Computed values

| Compound | Symmetry | Method | Formation energy [eV per atom] |
|---|---|---|---|
| C<sub>8</sub>H<sub>10</sub>BaN<sub>4</sub>O<sub>8</sub> | #2 | r2SCAN+rVV10 | -0.9 |
| Ni<sub>5</sub>AlSi<sub>2</sub> | #55 | DFT-r2SCAN | -0.5 |
| ScAl<sub>2</sub>B<sub>28</sub> | #1 | DFT-r2SCAN | -0.2 |
| TlSbO<sub>4</sub> | #65 | DFT-r2SCAN | -1.2 |
| Mg<sub>2</sub>ZrZn<sub>6</sub> | #191 | DFT-r2SCAN | -0.2 |
| MgHf<sub>2</sub>Rh<sub>2</sub> | #127 | DFT-r2SCAN | -0.7 |
| Hf<sub>2</sub>NiPdSn<sub>2</sub> | #6 | DFT-r2SCAN | -0.7 |
| KAgMgCl<sub>4</sub> | #11 | r2SCAN+rVV10 | -1.7 |
| PtCuIn | #129 | DFT-r2SCAN | -0.3 |
| BaZn<sub>3</sub> | #194 | DFT-r2SCAN | -0.2 |
| MnPtAu2 | P4/mmm | DFT-r2SCAN | -0.3 |
| AgV<sub>4</sub>S<sub>8</sub> | #6 | r2SCAN+rVV10 | -1.0 |
| Ni<sub>7</sub>Pd | #225 | DFT-r2SCAN | 0.0 |
| Sr<sub>3</sub>Ca<sub>5</sub> | #65 | DFT-r2SCAN | 0.0 |
| Cs<sub>3</sub>K<sub>2</sub>OsO<sub>6</sub> | #12 | DFT-r2SCAN | -1.5 |
| Tl<sub>4</sub>GaI<sub>5</sub> | #79 | r2SCAN+rVV10 | -0.6 |
| BaLuCuTe<sub>2</sub>Se | #63 | r2SCAN+rVV10 | -1.6 |
| C10H8Er2N4O14S | C2/c | r2SCAN+rVV10 | -1.2 |
| CaLa<sub>2</sub>Co<sub>2</sub> | #65 | DFT-r2SCAN | 0.0 |
| Y2Cu3Ga | Imm2 | DFT-r2SCAN | -0.3 |
| NaLiHfF<sub>6</sub> | #163 | DFT-r2SCAN | -3.7 |
| V<sub>4</sub>Ga<sub>2</sub>N | #141 | DFT-r2SCAN | -0.6 |
| K<sub>5</sub>HBr<sub>4</sub> | #139 | r2SCAN+rVV10 | -1.6 |
| BaAt<sub>3</sub> | #11 | r2SCAN+rVV10 | -1.4 |
| LiSrSb | Pnma | r2SCAN+rVV10 | -1.1 |
| Sr<sub>3</sub>LaMn<sub>2</sub>W<sub>2</sub>O<sub>12</sub> | #1 | r2SCAN+U | -2.8 |
| CaAg<sub>2</sub>Zn<sub>4</sub> | #139 | DFT-r2SCAN | -0.2 |
| skutterudite Co2Ge3Te3 | R-3 | DFT-r2SCAN | -0.1 |
| NaMgPuCl<sub>6</sub> | #163 | r2SCAN+U | -2.3 |
| Ga<sub>2</sub>Al | #123 | DFT-r2SCAN | 0.1 |
| C28H30N4O2S2 | P-1 | r2SCAN+rVV10 | -0.1 |
| Nb<sub>32</sub>N<sub>3</sub> | #10 | DFT-r2SCAN | -0.2 |